- lanthanum platinum selenide La2PtSe (space group R-3m, #166): rMGGAC N(E) within ~0.2 eV of EF 0.589 states/eV per atom, mean Fermi speed 2.725 10⁵ m/s
- AgAl3As2Se2 (space group P-4m2, #115): PBEsol0 calculated band-gap energy 2.63 eV
- GaAl5SbAs5 (space group P3m1), -1.5% biaxial strain in the (0001) plane: GFN1-xTB (tight binding) (remark: without LO-TO splitting) highest Γ-point phonon frequency 414 cm^-1
- Ti3S2Se4 (space group P-3m1, #164): rVV10 mean atomic volume 21.4 Å3/atom
- Rb2V2Br5Cl (space group Amm2, #38): r2SCAN meta-GGA (remark: not the ground state; doubtful: the reference from which the result counts may be unsound) excess enthalpy over a mechanical mixture of P63/mmc RbVBr3 and P63/mmc RbVCl3 -7.132 meV/atom
- ordered Hf0.25Zr0.75Ag2 (space group Immm, #71): r2SCAN meta-GGA calculated density 9.718 g cm⁻³, ⟨dNN⟩ 2.876 Å, a 4.994 Å, b lattice parameter 9.005 Å, c 9.993 Å, average nearest-neighbor distance at the 10-coordinate Ag site 2.927 Å
- Ga2Al3P2Sb3 (space group R3m), at 1.5 GPa: r2SCAN meta-GGA (remark: without LO-TO splitting) highest Γ-point phonon frequency 392 cm^-1
- cobalt aluminum silicide Co2AlSi2 (space group P-3m1, #164), +3% (0001) biaxial strain: MS-PBEl N(E) within ~0.2 eV of EF 0.339 states/eV per atom, energy difference ΔE with respect to the unstrained lattice 22.98 meV/atom, direction-averaged in-plane stress σip (positive for tension) 9.671 GPa
- GeSi4C (space group Imm2, #44): HSE06 hybrid DFT lowest zone-center optical phonon frequency (negative if imaginary) 119.6 cm^-1
- Mg6ZnAl (space group Pm-3): r2SCAN meta-GGA mean atomic volume 20.4 Å3/atom
- BeZnSeTe (space group Pmm2, #25), +2.4% uniaxial strain parallel to [001]: DD-r2SCANH calculated lowest direct band-gap energy E_dir 2.590 eV
- Ti-Au compound Ti3Au (space group P4/mmm, #123): DFT-LDA (remark: doubtful: it includes the strain energy of another functional's geometry) formation energy per atom -0.26 eV per atom
- ordered HgS0.75Se0.25 (space group Pmn21, #31): SOGGA mean atomic volume 26.0 Å3/atom
- VWCN (space group P3m1, #156): r2SCAN meta-GGA a 2.839 Å, c 5.488 Å, calculated density 11.31 g cm⁻³, ⟨dNN⟩ 2.128 Å, minimum first-shell distance around N 2.134 Å, longest center-to-vertex distance in the N coordination polyhedron 2.153 Å
- HfRuTe (space group F-43m): r2SCAN meta-GGA calculated density 11.05 g cm⁻³, ⟨dNN⟩ 2.709 Å, a 6.255 Å, average nearest-neighbor distance at the 4-coordinate Hf site 2.709 Å
- Pt2Te2SeS (space group Pm): MS1 N(E) within ~0.2 eV of EF 0.253 states/eV per atom